DFT results

DFT-r2SCAN gives Sc8ThGe2S8 in P2/m, #10 a net moment of 0.00 μB/atom.

DFT-r2SCAN gives Sr5LaAlHf3Ge2O18 in P3 a net moment of 0.00 μB/atom.